First-principles data

crystal  case  functional  shortest O–Mo interatomic distance [angstrom]  QTAIM (Bader) atomic charge of the O solute [e]  segregation-induced normal expansion of the grain boundary, relative to the undecorated boundary [angstrom]
O at the Σ3 (112)[1$\bar{1}$0] twin (coherent, symmetric tilt) in bcc Mo  interstitial solute, areal density 2.74 nm⁻²  r²SCAN  2.03  -1.29  0.14